Calculated properties

Crystal, System, Method, Remark, Harmonic wavenumber of the band's lowest mode [cm-1], Harmonic wavenumber of the band's highest mode [cm-1], Harmonic wavenumber (as seen by a field normal to the surface) [cm-1], Harmonic wavenumber (as seen by a field parallel to the surface) [cm-1]
hydroxylated (101) face of α-cristobalite SiO2 with 4.9 OH nm⁻² present as single silanols, "band of the Si-O stretch of OH bonded to Si (mixed with the motion of the slab's own bonds; the higher in wavenumber of 2 such; 2 modes per cell) at the reacting site after the step O-H* + HfCl4 → O-HfCl3* + HCl, supercell cross-section 1.6 nm²", r2SCAN+rVV10, such values missed their lab check in r2SCAN+rVV10; the product may have lower forms, 967, 988, 973, 984